{"compound": "monoclinic NaLiCO3", "space_group": "C2/m, monoclinic", "method": "PBE", "remark": "doubtful: the cell and its end members may not have kept one structure", "energy of mixing from Na2CO3 and Li2CO3 in the C2/m structure [meV/atom]": 50.03}
{"compound": "monoclinic NaLi3C2O6", "space_group": "C2/m, monoclinic", "method": "PBE", "remark": "doubtful: the cell and its end members may not have kept one structure", "energy of mixing from Na2CO3 and Li2CO3 in the C2/m structure [meV/atom]": 27.87}